Calculated properties

Mn3FeB3C (Pm); LDA (remark: doubtful: it includes the strain energy of another functional's geometry); E_mix (ref. Mn₃FeB₄ and Mn₃FeC₄, both Pm): 39.29 meV/atom
B1 C3 Fe1 Mn3 (Pm, no. 6); GGA-PBEsol (remark: doubtful: the cell and its end members may not have kept one structure); E_mix (ref. Mn₃FeB₄ and Mn₃FeC₄, both Pm): -27.94 meV/atom